Computed values

corundum (Al2O3), Ge_{Al}-Si_{Al} complex, charge -1, spin 1/2, about C3 symmetry, nucleus: O with 3 Al at 1.80 to 1.87 Å and 1 Ge at 2.04 Å, 2.04 Å from the atom with the most spin, mean of 3 alike / PBEsol on HSE06 geometries (remark: this charge is never the stable one) / ¹⁷O isotropic hyperfine coupling constant 5.15 MHz / axial component of the ¹⁷O hyperfine tensor, (A∥ − A_iso)/2 -3.60 MHz / nuclear quadrupole coupling constant of ¹⁷O -2.15 MHz / spin-up minus spin-down electron count in the atom's Voronoi cell 0.026 electrons
o-HfO2 in Pca21, N_{O}-Ta_{Hf} complex, charge +1, spin 1/2, on the O site with 3 Hf at a mean 2.10 Å, about C1 symmetry, nucleus: O with 1 Ta at 2.14 Å and 3 Hf at 2.16 to 2.28 Å, 2.63 Å from the atom with the most spin / PBEsol on HSE06 geometries (remark: the electron may be partly the host's own) / ¹⁷O isotropic hyperfine coupling constant -13.7 MHz / axial component of the ¹⁷O hyperfine tensor, (A∥ − A_iso)/2 -8.08 MHz / nuclear quadrupole coupling constant of ¹⁷O -2.48 MHz / spin-up minus spin-down electron count in the atom's Voronoi cell 0.050 electrons
m-ZrO2, Pt_{Zr} center, charge -1, spin 1/2, about C1 symmetry, nucleus: O with 1 Pt at 1.98 Å and 2 Zr at 2.02 to 2.15 Å, 1.98 Å from the atom with the most spin / r2SCAN on HSE06 geometries (remark: this charge is never the stable one; in a test radical the isotropic part was over 25% off the all-electron value) / ¹⁷O isotropic hyperfine coupling constant -8.15 MHz / axial component of the ¹⁷O hyperfine tensor, (A∥ − A_iso)/2 -2.06 MHz
hafnium zirconium oxide HfZrO4 in Pc, Pt_{Hf} center, polar orthorhombic phase, Hf and Zr in alternate (001) planes, charge +1, spin 1/2, about C1 symmetry, nucleus: O with 1 Pt at 2.03 Å, 2 Zr at 2.13 to 2.28 Å and 1 Hf at 2.47 Å, 3.16 Å from the atom with the most spin / PBEsol on HSE06 geometries / ¹⁷O isotropic hyperfine coupling constant -6.41 MHz / axial component of the ¹⁷O hyperfine tensor, (A∥ − A_iso)/2 -9.83 MHz / nuclear quadrupole coupling constant of ¹⁷O -6.10 MHz / spin-up minus spin-down electron count in the atom's Voronoi cell 0.060 electrons